Calculated properties

| compound | space group | system | functional | strain energy Es [meV per atom] | uniaxial stress σ (positive in tension) [GPa] |
|---|---|---|---|---|---|
| ordered Sn0.25Si0.75 | P-3m1 | uniaxially strained by +4.5% along [0001], zero transverse strain | GFN1-xTB (tight binding) | 21.37 | 5.940 |